Computed values

[r2SCAN meta-GGA] UAs (R-3m): density ρ = 10.1 g/cm^3 [expt.: UAs (face-centred cubic, Fm-3m): density 10.77 g/cm³]
[r²SCAN+U] Co2As2O7 (P1): formation energy from the elements = -1.42 eV atom⁻¹
[r²SCAN+rVV10] BaLaAlSe4 (P21/m): Vzz(Ba) = -5.38 ×10²¹ V/m², ηQ(Ba) = 0.28, abs(CQ) for Ba = 30.7 MHz, highest pure quadrupole resonance frequency of barium = 15.6 MHz, Vzz(La) = 9.31 ×10²¹ V/m², ηQ(La) = 0.89
[r²SCAN+rVV10] tetragonal LaPtBi2 (P4/nmm, No. 129): N_5d(EF) of La in states/(eV·La atom) = 0.67, N_4f(EF) of La in states/(eV·La atom) = 0.14, N_5d(EF) of Pt in states/(eV·Pt atom) = 0.61, N_6s(EF) of Bi in states/(eV·Bi atom) = 0.024, N_6p(EF) of Bi in states/(eV·Bi atom) = 0.63